Calculated properties

- Cs2NiAs2 (space group Cmcm), temperature: 300, doping: 20: r²SCAN N_v*K* for electrons (n = 10²⁰ cm⁻³, T = 300 K) 3.5, n-type power factor anisotropy at 300 K (best-axis peak over worst-axis value at the same doping) 10.6, p-type Fermi surface complexity factor N_v*K* at 10²⁰ cm⁻³ and 300 K 1.3, peak σS² along the most favourable axis relative to σS² along the least favourable axis at equal p-type doping (300 K) 663.1
- SrSn2Sb2 (space group R-3m), temperature: 300, doping: 20: r²SCAN N_v*K* for electrons (n = 10²⁰ cm⁻³, T = 300 K) 10.0, n-type power factor anisotropy at 300 K (best-axis peak over worst-axis value at the same doping) 3.1, p-type Fermi surface complexity factor N_v*K* at 10²⁰ cm⁻³ and 300 K 1.6, dual-sign Seebeck coefficient at 300 K 0 μV K⁻¹
- ZnGaSbTe (space group P3m1), temperature: 300, doping: 20: r²SCAN N_v*K* for electrons (n = 10²⁰ cm⁻³, T = 300 K) 2.4, n-type power factor anisotropy at 300 K (best-axis peak over worst-axis value at the same doping) 1.5, p-type Fermi surface complexity factor N_v*K* at 10²⁰ cm⁻³ and 300 K 0.3, peak σS² along the most favourable axis relative to σS² along the least favourable axis at equal p-type doping (300 K) 57.1